Calculated properties

## Mg(HSO4)2·2H2O [P-1, #2]
DD-r2SCANH results
calculated bandgap energy: 10.85 eV

## CuZn2InS4 [P-4m2, #115]
HSE06 results
volume per atom: 21.2 Å^3/atom

## Ti3Ni3BeSi2 [P-62m, #189]
r2SCAN results
calculated density: 5.69 g/cm³
formation energy with respect to competing phases: 33 meV per atom
E_coh per atom: 5.26 eV atom⁻¹
DOS at E_F: 0.73 per eV per atom

## Cs2ZnSn [Cmcm, #63], start: r²SCAN
GW (G0W0@r2SCAN) results
calculated bandgap energy: 1.30 eV